First-principles data

With rev-vdW-DF2, we obtain for the band of the Si-O stretch of O bonded to Ru and Si (mixed with the bend of OH bonded to Ru and Si; one mode per cell) at the reacting site after the step O-Ru(EtCp)* + N2H4 → O-Ru(NHNH2)* + EtCpH (earlier: Ru(EtCp)(dmpd) binds at O-H and loses dmpd as Hdmpd; dmpd = 2,4-dimethylpentadienyl) on α-cristobalite SiO2(101) with 4.9 single silanols per nm² (1.6 nm² cell) (remark: not checked against measurements; the product may have lower forms) an IR intensity per cell with the field normal to the surface of 210 km/mol.